DFT results

With binary-encounter-Bethe (BEB) theory on Hartree-Fock orbitals with an ωB97M-V threshold, we obtain for gaseous Sn(OMe)2 (name: dimethoxotin) (remark: not checked against measurements) an electron collisional ionisation rate coefficient in a Maxwellian plasma with kT_e = 2 eV of 3.1e-16 m³/s, an electron collisional ionisation rate coefficient in a Maxwellian plasma with kT_e = 3 eV of 2.5e-15 m³/s, an electron collisional ionisation rate coefficient in a Maxwellian plasma with kT_e = 5 eV of 1.6e-14 m³/s and an electron collisional ionisation rate coefficient in a Maxwellian plasma with kT_e = 10 eV of 8.3e-14 m³/s.
With HSE06, we obtain for Ag(Ti) in rutile titanium(IV) oxide (net spin moment: 1 μB for charge -2, 0 μB for charge -3) (remark: depends on the cell's size; such energies were too low in their lab check) a vertical PL energy, conduction band electron captured by the defect at q = -2 of 0.78 eV and a vertical photoionisation energy for electron release from charge state -3 of 2.42 eV.
With scalar-relativistic LDA, we obtain for a single gas-phase pair of neutral Ar and Fe atoms (lowest state found, E(AB) − E(A) − E(B)) (remark: not checked against measurements) an interatomic potential energy U(r) at r = 0.2 Å of 8900.9 eV, an interatomic potential energy U(r) at r = 0.25 Å of 5567.7 eV, an interatomic potential energy U(r) at r = 0.3 Å of 3634.0 eV, an interatomic potential energy U(r) at r = 0.35 Å of 2440.9 eV, an interatomic potential energy U(r) at r = 0.4 Å of 1691.7 eV and an interatomic potential energy U(r) at r = 0.45 Å of 1214.3 eV.
With optB88-vdW//rev-vdW-DF2, we obtain for CCO(a) → C2(a) + O(a) on the Ru(10-15) facet (remark: not checked against measurements) a ΔrE for separately adsorbed species of -0.93 eV.
With ωB97M-V//ωB97X-D3(BJ), we obtain for the gas-phase dissociation SbFCl⁺ → SbF⁺ + Cl (remark: not checked against measurements) a reaction energy for dissociation at 0 K of 3.44 eV.
Calculations on one Sn atom on free-standing graphene with a divacancy with rev-vdW-DF2 on r²SCAN+rVV10 geometries (remark: not checked against measurements; a trap on the path costs more to leave; the highest hop lies on one face, not in the crossing; leaving the opening costs more) yield a cross-layer diffusion barrier starting at the landing site of 0.42 eV.
With RPBE ΔSCF on r²SCAN+rVV10 geometries, we obtain for a surface Ti atom (bonded to 5 N, and to S of the adsorbate; 0.1 Å below the adsorbate-free surface's top heavy atom) beside intact adsorbed thiophene on pristine TiN(100) (coverage 0.86 × 10¹⁴ cm⁻²) (remark: its lab check passed, but had no case like this) a ΔEB(Ti 2p3/2) relative to the substrate line of 0.08 eV.
With r²SCAN, we obtain for a Zn atom (bonded to 5 O; 3.71 Å from the defect) at an O vacancy holding one H (charge -1; as H on metal; the missing O was bonded to 1 In, 1 Ga and 1 Zn; nearest metals In at 1.7 Å, In at 2.0 Å, In at 2.3 Å, Zn at 2.3 Å and Zn at 3.7 Å) in amorphous In-Ga-Zn oxide (In:Ga:Zn = 5:1:6) (remark: such values missed their lab check; a learned potential made the glass; the structure isn't a minimum in HSE06; metals trap two of the electrons, and in HSE06 such forms are almost never as stable as charge +1) a zinc-67 quadrupolar coupling C_Q of -13.2 MHz and an asymmetry parameter η of the electric field gradient tensor of 0.54.
With HSE06 on r²SCAN+rVV10 geometries, we obtain for ZrO2 (polar orthorhombic Pca2₁) doped with Y on 6.25% of the cation sublattice and charge-balanced by vacancies on 1.56% of O sites (epitaxial constraint: polar phase (111), biaxial strain 0%, orientation of lowest energy for this phase, 1 SQS, Zr30Y2O63) (remark: not checked against measurements) a calculated band gap (counting any defect levels) of 4.84 eV.
With optB88-vdW//r²SCAN+rVV10, we obtain for the reaction N-H* + Ru(EtCp)(dmpd) → N-Ru(dmpd)* + EtCpH (Ru(EtCp)(dmpd) = (2,4-dimethylpentadienyl)(ethylcyclopentadienyl)ruthenium) at a full inhibitor layer of butanal (bound by butanal → C4H8O*; 0.9 per nm²) on amorphous Si3N4, surface groups: 4.3 NH2/nm² + 4.3 NH/nm² (lateral cell area: 1.16 nm²) (remark: not checked against measurements; crowded by its periodic images; its edge-sharing tetrahedra may be unusually reactive; one patch of a glass that a learned potential made; the slab has a lower form) an activation energy from the adsorbed state of 2.03 eV.
Calculations on H2S adsorbed on hydroxylated α-Al2O3(0001), with 15.3 bridging OH per nm² (coverage 0.73 per nm², intact) with RPBE-D3//r²SCAN+rVV10 (remark: not checked against measurements) yield an E_ads (negative for stable adsorption) of -0.47 eV.
Calculations on off-center P on W's site in WSi2 (I4/mmm) with PBEsol + defect scattering theory (remark: not checked against measurements; only the initial slope, as a whole at.% may add far less) yield a Tr(Δρ0)/(3c) (c → 0) of 117 μΩ cm per at.%.
Calculations on a Zn atom (bonded to 3 O; 3.95 Å from the defect) at an O vacancy (charge +2; the missing O was bonded to 2 Ga and 1 Zn; nearest metals Ga at 1.7 Å, Zn at 1.9 Å, Ga at 1.9 Å, Zn at 3.3 Å and In at 3.3 Å) in amorphous In-Ga-Zn-O (In:Ga:Zn = 1:1:2) with LAK on r²SCAN geometries (remark: such values missed their lab check; a learned potential made the glass; the structure isn't a minimum in HSE06; includes a lasting rearrangement of the glass) yield a zinc-67 quadrupolar coupling C_Q of 48.0 MHz.
Calculations on the gas-phase ion-pair formation e⁻ + SeH(NHMe) → Se(NHMe)⁺ + H⁻ + e⁻ with PBE0-D3(BJ)//ωB97X-D3(BJ) (remark: not checked against measurements) yield a thermochemical reaction threshold ΔE(0 K) of 10.23 eV.
With RPBE, we obtain for intergranular diffusion of Ni along the Σ5 (310)[001] symmetrical tilt boundary in fcc Al (remark: the same calculation in r2SCAN missed its lab check) an Em of the substitutional Ni–Al vacancy pair along [001] of 0.85 eV, an Em of the substitutional Ni–Al vacancy pair along [1-30] of 1.02 eV, a migration energy of the Ni interstitial or interstitialcy along [001] of 0.81 eV and a migration energy of the Ni interstitial or interstitialcy along [1-30] of 1.34 eV.
Calculations on an unsupported (01-12) slab of corundum-type α-Ga2O3 (space group R-3c) containing 8 cation layers (orientation given for a 5.0 × 5.0 × 13.4 Å bulk cell, each surface carrying 1 adsorbed H2O per 27 Å²) with r²SCAN+rVV10 (remark: not checked against measurements; sensitive to the arrangement of H) yield a vacuum-level difference ΔE_vac between the two sides (absolute value) of 0.00 eV and an ionization energy shift with respect to the bare film (referenced to the bulk band edge, average of both faces) of -0.23 eV.
With PBEsol, we obtain for monoclinic ZrO2 (P21/c) missing 3.12% of its O atoms, with the resulting vacancies uncompensated (lattice-matched to the (111) plane of the polar phase at 0% biaxial strain, in its own lowest-energy orientation, Zr32O62 supercell) (remark: not checked against measurements; the monoclinic phase is strongly distorted) a shortest lattice parameter of the pseudocubic cell of 5.085 Å, a bpc (apc ≤ bpc ≤ cpc) of 5.182 Å and a longest cell edge in the pseudocubic setting of 5.373 Å.
Calculations on cyclo[CH2CH2CHCHCH2CHCHCH] adsorbed on Al/Ir-terminated IrAl(110) with rev-vdW-DF2 yield a d_min(C–Ir), adsorbate C to surface Ir of 2.18 Å, a d_min(C–Al), adsorbate C to surface Al of 2.12 Å and a d_max(C-C) within the adsorbate of 1.54 Å.
Calculations on SiH3F(a) → SiH3(a) + F(a) on the Mo(110) facet with rev-vdW-DF2 (remark: it probably has a faster way to split) yield a r(F···Si) of the scissile bond in the transition structure of 2.11 Å, a transition-state imaginary-mode wavenumber with immobile slab atoms, sign dropped of 178 cm-1, a net Bader charge of the adsorbate at the transition state of -0.90 e and a zero-point energy correction to the forward activation energy of -0.06 eV.
Calculations on polar orthorhombic (Pca21) HfO2 with Ti on 3.12% of the cation sites (stress-free, one quasi-random Hf31TiO64 cell, single domain, axis 1 the long one and 3 along the polarization as counted from fluorite) with r²SCAN+rVV10 (remark: not checked against measurements) yield an e33 of -1.47 C/m², an e31 of -1.85 C/m², an e32 of -1.59 C/m², an e15 of -0.31 C/m² and an e24 of 0.65 C/m².
Calculations on Zr-substituted perovskite SrTiO3 (1 Zr on Ti sites per 4 formula units) (pseudomorphic (110) film on SrRuO3, P1 phase, pseudocubic frame with a ≤ b) with r²SCAN+rVV10 (remark: this method missed its lab check; for one orientation of the dopants; the cell is polar, so this may be a frozen ferroelectric's response; r2SCAN+rVV10 missed a lab check of how strain shifts anatase's soft mode; omits the quantum motion that keeps real SrTiO3 non-polar) yield a frequency of the a-polarised soft phonon of 101 cm-1, an ω_soft (E ∥ b) of 44 cm-1, a soft-mode frequency along the c axis of 137 cm-1, a soft-mode dielectric strength normalised to the sum over all polar phonons (E ∥ a) of 0.18, a Δε_soft/ε_ion along b of 0.18 and a fraction of the c-axis ionic permittivity due to the soft mode of 0.23.
With HSE06, we obtain for interstitial S inside the layer in free-standing monolayer WS2 (2H) under 4% biaxial tension (remark: the carrier is lower when delocalised; the same atoms are lower as another defect; one charge is never the lowest in HSE06 (negative U); such values missed their lab check) an E(0/1−) - E_VBM of 1.87 eV, an E_CBM - E(0/1−) of -0.49 eV and a defect level ε(0/-1) with respect to the vacuum level of -4.02 eV.
With r²SCAN, we obtain for substitutional Pt on the Ru site at the [001](110) unstable stacking fault in cubic ruthenium monoaluminide (Pm-3m) (remark: not checked against measurements; the reference site may not be converged; this method probably overstates the magnetism; the straight path's top, though a path that relaxes sideways is lower) a segregation energy at the site closest to the fault plane (negative = bound) of 0.376 eV and a minimum segregation energy among sites near the fault, negative if attractive of -0.046 eV.
With r²SCAN, we obtain for a free-standing 1.07 nm thick (111) film of NiAl (Pm-3m) (13 atomic layers, both faces Al-terminated, with 7.1 O atoms/nm² adsorbed in an ordered layer on the top face, 300 K, current along [10-1], by projection on atomic spheres) a ballistic conductance projected onto layer 6 from the top (Ni), normalised to the total of 17.0 %, a ballistic conductance projected onto layer 7 from the top (Al), normalised to the total of 1.4 %, a ballistic conductance projected onto layer 8 from the top (Ni), normalised to the total of 17.6 %, a ballistic conductance projected onto layer 9 from the top (Al), normalised to the total of 1.3 %, a ballistic conductance projected onto layer 10 from the top (Ni), normalised to the total of 16.5 % and a ballistic conductance projected onto layer 11 from the top (Al), normalised to the total of 1.7 %.